Q: What does DFT (PBEsol) give for zinc on the indium site in ordered In0.5Ga0.5Sn (space group P4/mmm, #123) (1 in 8) (remark: doubtful: the cells may differ in a second way, such as a distortion that only some of them made, so their differences needn't come from the stated change)?
A: The substitutional energy is 0.9 eV.

Task: estimate the SOGGA11 result for CoVTa (space group Ima2, #46).
Answer: V/N 15 Å³ per atom